Calculated properties

Calculations on CuInSe2 (space group R3m) with PBEsol yield a bulk modulus of 60 GPa. Measurements on CuInSe2 (chalcopyrite, I-42d) find a bulk modulus of 48 GPa.

With PBEsol, we obtain for Mn2Fe4Al3Sn3 (space group Imm2) a bulk modulus of 127 GPa.

Calculations on Zn5InTe (space group P4/mmm) with HSE06 yield a bulk modulus of 51 GPa.

Calculations on CaZr2Pt3 (space group P4/mmm) with PBEsol yield a bulk modulus of 107 GPa.

Calculations on TiAu2Sn (space group P4/mmm) with HSE06 yield a bulk modulus of 130 GPa.

With PET-OMAD-S+D3(BJ) (machine-learned potential), we obtain for BaSrMgAs2 (space group Cmc2_1) a bulk modulus of 41 GPa.

With PBEsol, we obtain for ordered Mg0.25Zn0.75Se0.5S0.25Te0.25 (space group Pm) a bulk modulus of 58 GPa.

With LDA, we obtain for Ti6Al2O (space group Fm-3m) a bulk modulus of 153 GPa.

With PBEsol, we obtain for yttrium oxytelluride (Y2O2Te) (space group I4/mmm) a bulk modulus of 86 GPa.

Calculations on CuPbBi (space group F-43m) with LDA yield a bulk modulus of 69 GPa.

With MACE-MPA-0 (machine-learned potential), we obtain for CaNi2PtAl2 (space group Cmmm) a bulk modulus of 102 GPa.

With PBEsol, we obtain for ZnGaAsO (space group Pca2_1) a bulk modulus of 89 GPa.

With rVV10, we obtain for Mo3TaSe6Te2 (space group P2/m) a bulk modulus of 42 GPa.

Calculations on La2MnZnN (space group P4/mmm) with PET-OMat-S (machine-learned potential) yield a bulk modulus of 79 GPa.

Calculations on Cs2CdCl2Br2 (space group I4/mmm) with PET-OMat-S+D3(BJ) (machine-learned potential) yield a bulk modulus of 18 GPa.

With PBEsol, we obtain for Nb4Ru2Mo3 (space group P-3m1) a bulk modulus of 249 GPa.

With PBEsol, we obtain for ScTiFe4 (space group F-43m) (remark: doubtful) a bulk modulus of 159 GPa.

With PBEsol, we obtain for ScGa2AlN4 (space group I-4) a bulk modulus of 178 GPa.

With r²SCAN, we obtain for scandium orthotantalate (ScTaO4) (space group P2_1/c) a bulk modulus of 213 GPa.

With PBEsol, we obtain for Mg4ZnS4Te (space group Imm2) a bulk modulus of 55 GPa.

Calculations on Fe2Bi2O7 (space group C2/m) with PBEsol yield a bulk modulus of 43 GPa.

Calculations on ordered ZnS0.8Te0.2 (space group R3m) with Stillinger-Weber (force field) yield a bulk modulus of 106 GPa.

Calculations on ordered W0.5Mo0.5Pt2 (space group P4/mmm) with HSE06 yield a bulk modulus of 285 GPa.

Calculations on AuAlS2 (space group P63/mmc) with PET-OMat-S (machine-learned potential) yield a bulk modulus of 76 GPa.

Calculations on GaB2P2Sb (space group P3m1) with PBEsol yield a bulk modulus of 108 GPa.

Calculations on ordered In0.2Al0.8Sb0.2As0.8 (space group Imm2) with MACE-MPA-0 (machine-learned potential) yield a bulk modulus of 66 GPa.

Calculations on Ca2AgAu (space group Amm2) with PBEsol yield a bulk modulus of 46 GPa.

Calculations on W3Rh5 (space group Amm2) with PBEsol yield a bulk modulus of 318 GPa.

Calculations on In4Al2NP5 (space group Pm) with MACE-MPA-0 (machine-learned potential) yield a bulk modulus of 83 GPa.

Calculations on RuGaGe (space group F-43m) with PBEsol yield a bulk modulus of 141 GPa.

Calculations on W3Rh (space group Pm-3n) with SevenNet-0 (machine-learned potential) yield a bulk modulus of 342 GPa.

Calculations on Sc4InGaN6 (space group C2/m) with PBEsol yield a bulk modulus of 206 GPa.